Simulation summary

VTaCTe₂ (#156) by mBEEF (remark: doubtful: it includes the strain energy of another functional's geometry) => formation energy -0.43 eV/atom
Al₃In₂N₅ (#71) by rSCAN (remark: doubtful: it includes the strain energy of another functional's geometry) => formation energy -0.66 eV/atom
InSbS₃ (#156) by rVV10 => formation energy -0.51 eV/atom
PtO (platinum(II) oxide) (#84) by DFT-PBEsol => formation energy -0.21 eV/atom [expt.: PtO (P42/mmc): formation enthalpy -0.369 eV/atom (298 K)]
Ti2FeF9 (P-3m1) by DFT-r2SCAN (remark: doubtful) => formation energy -3.33 eV/atom
BaAg₂AlSe₄ (#23) by r2SCAN-L => formation energy -0.97 eV/atom
Ti₃Co₂NiSi₃ (#38) by DFT-r2SCAN => formation energy -0.77 eV/atom
WTi₂S₆ (#162) by DFT (LDA) (remark: doubtful: it includes the strain energy of another functional's geometry) => formation energy -1.08 eV/atom
PdInSn₄ (#123) by DFT (LDA) => formation energy -0.14 eV/atom
Sc₅In₄Sn (#123) by DFT-r2SCAN => formation energy -0.54 eV/atom
ZnIn₄Sb₄S (#160) by PET-OMat-S (machine-learned potential) => formation energy -0.15 eV/atom
Ag₉Zn (#47) by DFT-HSE06 => formation energy -0.01 eV/atom
Zr₄GaCdC₂ (#187) by PET-MAD-S 1.6 (machine-learned potential) => formation energy -0.76 eV/atom
TaPt₂S₂Se₄ (#156) by rev-vdW-DF2 => formation energy -0.55 eV/atom
Cd₂Fe₃Ge (#166) by DFT-r2SCAN (remark: doubtful: it includes the strain energy of another functional's geometry) => formation energy 0.17 eV/atom
IrNiCu₃Al₅ (#99) by RPA@PBEsol (remark: doubtful: it includes the strain energy of another functional's geometry) => formation energy -0.44 eV/atom
Co₃P₂O₈ (#2) by DFT (LDA) (remark: doubtful: it includes the strain energy of another functional's geometry) => formation energy -1.70 eV/atom
BaPtPb₃ (#107) by DFT (LDA) => formation energy -0.51 eV/atom
RuCo2Ni (Cm) by rSCAN (remark: doubtful: it includes the strain energy of another functional's geometry) => formation energy 0.15 eV/atom
AlB2-type HfB2 (P6/mmm) by SCAN => formation energy -1.04 eV/atom [expt.: formation enthalpy -335.98 kJ/mol (AlB2 type, 298 K)]
MgSn2CdTe4 (P2/m) by DFT (LDA) (remark: doubtful: it includes the strain energy of another functional's geometry) => formation energy -0.39 eV/atom
Pb₂CdS₃ (#38) by DFT-r2SCAN => formation energy -0.59 eV/atom
Cs₂SiH₆ (#225) by MS2 => formation energy -0.31 eV/atom
Mo₂Ni₂Ge₃Si (#6) by DFT (LDA) (remark: doubtful: it includes the strain energy of another functional's geometry) => formation energy -0.18 eV/atom